Formula	Space group	System	Method	Frequency ω at which the normalized cumulative κL reaches 50% [1/cm]	Frequency ω at which the normalized cumulative κL reaches 90% [1/cm]
Mg2SnSiN4	I-42m	at 300 K	DFT (r2SCAN)	82	265
TeO3	C2/m	at 600 K	r²SCAN+rVV10	67	194
AlP	P4_2/mnm	at 600 K	DFT (r2SCAN)	99	209
IrAsTe	P2_13	at 300 K	DFT (r2SCAN)	67	122